Computed values

HfO2 (Pca21), Sc on Hf's site, charge 0, spin 1/2, about C1 symmetry, nucleus: Hf with 7 O at 2.03 to 2.25 Å, 2.25 Å from the atom with the most spin by r2SCAN on HSE06 geometries (remark: a lower, rearranged state exists; the electron may be partly the host's own) → net unpaired spin inside the atomic Voronoi polyhedron -0.011 electrons
4H-SiC (P63mc), Al on Si's site next to C on Si's site, 4H polytype, charge 0, spin 1/2, on the quasi-cubic site of Si and the quasi-cubic site of Si, about C1 symmetry, nucleus: Si with 4 C at 1.87 to 1.94 Å, 1.94 Å from the atom with the most spin by HSE06 → net unpaired spin inside the atomic Voronoi polyhedron 0.006 electrons, Ns↑ − Ns↓ in the atom's PAW sphere -0.003 electrons, d-orbital spin population in the atom's PAW sphere 0.009 electrons
diamond cubic elemental silicon, S–Ni complex (S(Si)–Ni(i)), charge +1, spin 1/2, about C1 symmetry, nucleus: Si with 4 Si at 2.34 to 2.35 Å, 5.23 Å from the atom with the most spin by r2SCAN on HSE06 geometries → net unpaired spin inside the atomic Voronoi polyhedron 0.017 electrons
monoclinic zirconium(IV) oxide (No. 14), Ru substituting for Zr (Ru(Zr)), charge 0, spin 1, about C1 symmetry, nucleus: Zr with 7 O at 2.06 to 2.30 Å, 3.34 Å from the atom with the most spin by DD-PBE0 on HSE06 geometries → net unpaired spin inside the atomic Voronoi polyhedron 0.002 electrons
ordered Hf0.5Zr0.5O2 (No. 7), Co substituting for Hf (Co(Hf)), polar orthorhombic phase, Hf and Zr in alternate (001) planes, charge -3, spin 1, about C1 symmetry, nucleus: Hf with 8 O at 2.03 to 2.88 Å, 4.7 Å from the atom with the most spin by DD-PBE0 on HSE06 geometries → net unpaired spin inside the atomic Voronoi polyhedron 0.000 electrons
wurtzite gallium mononitride, P–P complex (P(N)–P(N)), charge +1, spin 1/2, about Cs symmetry, nucleus: Ga with 2 N at 1.87 Å and 2 P at 2.23 Å, 2.23 Å from the atom with the most spin by r2SCAN on HSE06 geometries (remark: this charge is never the stable one) → net unpaired spin inside the atomic Voronoi polyhedron 0.045 electrons